First-principles data

When rhombohedral nickel subsulphide is calculated with DFT-LDA, the N(E) within ~0.2 eV of EF is 0.379 states/eV per atom.

We ran DFT (PBEsol) on CuNi [#123] (using the IrCu cell parameters) and found that its average nearest-neighbor distance is 2.618 Å and its mean distance between the nickel site and the 12 closest atoms is 2.631 Å.